First-principles data

Crystal & Case & Method & Remark & N solution energy E_sol (NH3 as source, H2O as by-product) [eV per N] & Δ(ΔE_vac) on doping (higher minus lower vacuum-level face of the undoped film) [eV] \\
\hline
freestanding Hf0.5Zr0.5O2 membrane with (001) faces and 6 cation layers, derived from the monoclinic P21/c polymorph & Hf and Zr in alternate planes, 2×1 cell, bare, doped with 2 N for O and 1 O vacancy per 53 Å² cell, dopants in the outermost cation layer at the face with the lower vacuum level before doping & PBEsol on r2SCAN+rVV10 geometries & not checked against measurements & 2.266 & 0.55 \\